PBE+D3 predicts that the Ga_P (q = 0) defect in Ga4PAsSb2 (space group P3m1) (32-atom supercell, elemental reference states) has a formation energy E_f of 1.40 eV.
HSE06 gives a 2D sheet of 2H-WSSe (2L) (remark: doubtful) an electron affinity χ of 3.27 eV.
PBEsol predicts that a (0001)-oriented surface of beta-Sn3N4 (space group P63/m) (8.6 Å thin film) (remark: doubtful: the gap is so narrow that the bands may be crossed or inverted) has a computed energy band gap of 0.07 eV. In experiments on bulk Sn3N4 (γ, spinel, Fd-3m), the band gap is 1.55 eV.
PBE predicts that HfTiN (space group Pmn21) has an a of 3.151 Å, a cell length b of 5.212 Å, a length of lattice vector c of 5.117 Å, a density of 9.501 g/cm^3, an avg. NN distance rNN of 2.145 Å and a minimum interatomic distance of 2.104 Å.
PBE+D3(BJ) predicts that the V_Sn (q = 0) defect in SnSiO4 (space group P-421m) (24-atom supercell, elemental reference states) (remark: doubtful: it includes the strain energy of another functional's geometry) has a formation energy E_f of 9.36 eV.
PBEsol predicts that a (10-10)-oriented surface of Co2Cu (space group P-3m1) (4.3 Å thin film) has an avg. NN distance rNN of 2.332 Å, a vertical distance between the film's topmost and bottommost nuclei of 3.085 Å and a minimum interatomic distance of 2.264 Å.
r2SCAN predicts that a (100)-oriented surface of Mg2ZnO3 (space group P21/m) (10.2 Å thin film) (remark: doubtful: it includes the strain energy of another functional's geometry) has a surface energy per unit area of 3.01 J/m^2.
PBE+rVV10L gives a (001)-oriented surface of cubic PdSe2 (12.5 Å thin film) (remark: doubtful: it includes the strain energy of another functional's geometry) a surface energy per unit area of 0.47 J/m^2.
r2SCAN+D4 gives the Mg_Sb defect in SbSeI (space group Pnma) (25% Mg substitution) a computed widest band gap in the vicinity of the Fermi level of 1.519 eV and a computed E_LUMO − E_HOMO of 0.000 eV. In experiments on undoped SbSeI (SbSI type, Pnma), the band gap is 1.61 eV.
PBE predicts that the (10-10) surface of LiBaBi (space group P-62m) (14.5 Å film) has an ionisation energy of 2.64 eV.
PBE predicts that a (010) film of ScIn2AlN4 (about 8 Å thick (on the ordered crystal's own axes), with Sb for the outermost N) has an ionisation energy of 5.34 eV.
LDA gives the (101) surface of θ-Al2Cu (space group I4/mcm) (5.7 Å film) an E_vac − EF of 4.63 eV.
PBEsol+D3(BJ) gives the V_Zn (q = 0) defect (site 2 of 3) in Zn3InAlO6 (space group R3m) (33 atoms per supercell) a net magnetic moment of the simulation cell (spin only) of 2 Bohr magnetons and a highest spin magnetic moment among all atomic sites of 0.442 Bohr magnetons.
HSE06@PBE gives a (10-10)-oriented surface of wurtzite GaAs (6.9 Å thin film) a computed energy band gap of 1.71 eV. Measurements on bulk GaAs (sphalerite, F-43m) find a band gap of 1.42 eV (298 K).
PBEsol predicts that a (010)-oriented surface of CdZnO2 (space group Pmn21) (12.2 Å thin film) has an avg. NN distance rNN of 1.973 Å, a vertical distance between the film's topmost and bottommost nuclei of 11.01 Å and a minimum interatomic distance of 1.905 Å.
WC gives the Cd_Ga defect (site 3 of 5) in Ga5AlAs4Sb2 (space group P1) (1 in every 10 substituted) a computed E_LUMO − E_HOMO of 0.000 eV.
r2SCAN predicts that a (11-20)-oriented surface of HfZr2S6 (space group P-3m1) (7.0 Å thin film) has a surface energy per unit area of 0.13 J/m^2.
PBE predicts that CoPtGeSi (space group P21) has a DOS near EF (about ±0.2 eV) of 0.530 states/eV per atom.
rigid-ion Morse (force field) gives a (11-20)-oriented surface of 2H-CuScO2 (space group P63/mmc) (6.5 Å thin film) a surface energy per unit area of 1.13 J/m^2.
HSE06 predicts that the Rb_Au (q = 0) defect in RbAuSe (space group Cmcm) (biaxially strained by +1.5% in the (001) plane, cell of 24 atoms) has a computed widest band gap in the vicinity of the Fermi level of 2.601 eV and a computed E_LUMO − E_HOMO of 2.601 eV.
r2SCAN gives the (10-10) surface of wurtzite MgO (space group P63mc) (17.2 Å film) an electron affinity χ of 2.14 eV. In the lab, MgO (Fm-3m) shows an electron affinity of 1 eV.
HSE06@PBE gives a (10-10)-oriented surface of Ga5AlN6 (space group P31m) (4.8 Å thin film) a computed energy band gap of 2.57 eV.
PBE gives a (001)-oriented surface of rutile-type SiO2 (8.1 Å thin film) an ionisation energy of 6.76 eV. In the lab, SiO2 (amorphous) shows an ionisation energy of 9.4 eV.
PET-MAD-S 1.6 (machine-learned potential) predicts that a (11-20)-oriented surface of Li2HCl (space group R-3m) (8.3 Å thin film) has a surface energy per unit area of 0.35 J/m^2.